Calculated properties

compound  symmetry  theory  mean Gd spin magnetic moment including the spin polarization it induces [Bohr magnetons]
Ra$_2$GdNbO$_6$  Fm$\bar{3}$m, cubic  r2SCAN  7